| Crystal | Space group | Method | n(0) | Electronic dielectric constant | Real refractive index (589 nm) | Long-wavelength birefringence | Birefringence Δn at 589 nm | Abbe coefficient |
|---|---|---|---|---|---|---|---|---|
| CaMg30CrO32 | #123 | r2SCAN+U shifted to the HSE06 gap | 1.70 | 2.89 | 1.72 | 0.001 | 0.002 | 63 |